Simulation summary

With optB88-vdW//rev-vdW-DF2, we obtain for the reaction CF3C(O)CCOH* → CF3C(O)CCO* + H* on Rh(100) (remark: the same calculation in rev-vdW-DF2 missed its lab check) an activation barrier relative to the adsorbed reactant of 1.25 eV and an apparent activation energy relative to the gas-phase reactant of -3.17 eV.